Calculated properties

Zn5S3Te2 (space group C2) (+1.5% uniaxial strain along [010]) was studied in r²SCAN, where its calculated energy gap equals 1.99 eV.